DD-PBE0 on HSE06 geometries gives a Cu$_\text{i}$-Ca$_\text{Hf}$ pair in monoclinic HfO$_2$ (charge 0, spin 1/2, about C1 symmetry, nucleus: Cu with 4 O at 1.90 to 1.94 Å, 1 Ca at 2.52 Å and 1 Hf at 2.58 Å, part of the defect and with the most spin) a Voronoi spin population of the atom of 0.638 electrons.